[r²SCAN] TaW6 in P-1, No. 2: DOS within ~0.4 eV of EF = 0.354 states/eV per atom
[LDA] (110)-oriented RuCo surface in P4/mmm, No. 123, 10.8 Å slab (remark: doubtful: it includes the strain energy of another functional's geometry): surface formation energy = 3.4 J/m2
[PBEsol] (100)-oriented Hf2CN surface in C2/m, No. 12, 14.6 Å slab: DOS within ~0.2 eV of EF = 0.240 states/eV per atom
[PBE] SiTe2 in I-42d, No. 122: calculated Eg = 0.8 eV
[r2SCAN+D3(BJ)] ZrHfS2Se2 in Cm, No. 8: ΔEf = -1.7 eV per atom
[LDA] NiAs-type CrSb in P63/mmc, (10-10) surface, 6.7 Å film: mean nearest-neighbour distance = 2.633 Å, slab thickness d between the centres of the outermost atoms = 5.588 Å, shortest interatomic distance d_min = 2.630 Å
[mBJ] BiBa2SbO4Cl2 in Amm2, No. 38, neutral Bi antisite on the Ba site (site 2 of 2), periodic cell with 30 atoms: total magnetic moment per cell = 1 Bohr magnetons, largest single-site spin moment (m_max) = 0.484 Bohr magnetons
[PBE] GaIn4P2Sb3 in Cm, No. 8, neutral missing P atom (next to 4 In), 30 atoms per supercell, pure elements as reference (remark: doubtful): formation energy = 2.1 eV
[LDA] NiPtSi2 in P4mm, No. 99, neutral Ni antisite on the Pt site, periodic cell with 32 atoms: DOS within ~0.4 eV of EF = 0.263 states/eV per atom
[PET-OMat-S+D3(BJ) (machine-learned potential)] Mo3WS7Te in P3m1, No. 156, substitutional Sb impurity at the Mo site (site 3 of 3), site fraction 1/9: substitutional energy = 4.0 eV
[SevenNet-0 (machine-learned potential)] CaAlBSnO6 in R3, No. 146 (remark: doubtful: the cell is unstable against strain in DFT): G_VRH = 21.54 GPa, Hill Young's modulus EH = 60.10 GPa, Poisson's ratio (Voigt–Reuss–Hill average) = 0.395, isotropic aggregate VP = 5.607 km s⁻¹, polycrystalline transverse sound velocity = 2.335 km s⁻¹, Debye temperature derived from elastic moduli = 340.7 K
[r²SCAN] HfZrGeTiO8 in I-4, No. 82: me* = 2.29 m0
[PBEsol] K3B2Ta3O12 in P-62m, No. 189, substitutional Ni impurity at the B site, site fraction 1/4: total magnetic moment per cell = 3 Bohr magnetons, largest single-site spin moment (m_max) = 1.578 Bohr magnetons
[PBE] Si3Ge2Sn in P3m1, (11-20) surface, 6.0 Å film, hydrogen-capped (remark: doubtful: it includes the strain energy of another functional's geometry): γ (relative to bulk and molecular H2) = 0.190 J/m2
[PBE] (010)-oriented AuIn2Sb3 surface in Imm2, No. 44, 7.0 Å slab: DOS within ~0.2 eV of EF = 1.035 states/eV per atom
[PBE] ZnCd3Mg2O6 in C2/m, No. 12: mass density = 6.514 g/cm^3, mean nearest-neighbour distance = 2.217 Å, a-axis length = 14.03 Å, b-axis length = 3.185 Å, cell length c = 6.447 Å, lattice parameter β (conventional cell) = 104.3 deg
[PET-MAD-S 1.6 (machine-learned potential)] CuTi in P-6m2, No. 187 (remark: without LO-TO splitting): highest phonon wavenumber at q = 0 (without LO–TO splitting) = 267 cm-1
[EAM (force field)] (11-20)-oriented NiCoFe surface in P3m1, No. 156, 6.2 Å slab: surface formation energy = 2.0 J/m2
[rev-vdW-DF2] Mg3I5Cl in P31m, No. 157: G_VRH = 9.85 GPa, Hill Young's modulus EH = 24.87 GPa, frequency of the highest optical mode at Γ in the computed cell = 272.6 cm-1, mixing enthalpy with respect to P-3m1 MgI2 and P-3m1 MgCl2 = 20.49 meV atom⁻¹, Poisson's ratio (Voigt–Reuss–Hill average) = 0.262
[r2SCAN+SOC] Au2Pd, thin (001)-oriented layer, thickness ≈ 12 Å, Ag substituted for the outermost Au: DOS within ~0.2 eV of EF = 0.373 states/eV per atom
[HSE06@PBE] orthorhombic tridymite (SiO2) in C2221, (110) surface, 4.3 Å film: electron affinity = 2.4 eV [experiment: SiO2 (amorphous): electron affinity 0.9 eV (300 K, approximate)]
[PBE] (100)-oriented eta2-CuAl surface, 8.9 Å slab: mean nearest-neighbour distance = 2.477 Å, slab thickness d between the centres of the outermost atoms = 7.461 Å, shortest interatomic distance d_min = 2.436 Å
[PBE] (100)-oriented AlSb surface in I-4m2, No. 119, 10.9 Å slab: mean nearest-neighbour distance = 2.878 Å, slab thickness d between the centres of the outermost atoms = 8.913 Å, shortest interatomic distance d_min = 2.869 Å
[LDA] face-centered cubic Pt, Ni on a lattice site, 12.5% Ni doping: DOS within ~0.4 eV of EF = 1.695 states/eV per atom, largest single-site spin moment (m_max) = 0.000 Bohr magnetons
[PBEsol+D3(BJ)] Cd2ZnMg3Te6 in Cm, No. 8 (remark: doubtful: it includes the strain energy of another functional's geometry): ΔEf = -0.5 eV per atom
[HSE06@PBE] HfSiO4 in I41/amd: calculated largest Eg near the Fermi energy = 7.321 eV, calculated electronic gap between occupied and empty levels = 7.321 eV [experiment: HfSiO4 (amorphous): band gap 6.0 eV]
[AM05] (001)-oriented CrB-type PbBa surface, 12.0 Å slab: work function φ = 2.4 eV
[SevenNet-l3i5 (machine-learned potential)] (110)-oriented BiLiPd2 surface in Fm-3m, No. 225, 9.1 Å slab: surface formation energy = 0.3 J/m2
[r²SCAN] In2AlGaP3As in Cm: mass density = 4.366 g/cm^3, mean nearest-neighbour distance = 2.431 Å, a-axis length = 13.41 Å, b-axis length = 4.040 Å, cell length c = 7.046 Å, lattice parameter β (conventional cell) = 99.96 deg
[PET-OMat-S (machine-learned potential)] In3As2Sb in P3m1, No. 156: cell volume per atom = 32 Å³/atom
[PBEsol] Nb3BC in Pmc2_1, No. 26: ΔEf = -0.5 eV per atom
[PBE+D3(BJ)] Ga2AlIn3N6 in Cm, No. 8: me* = 0.09 m0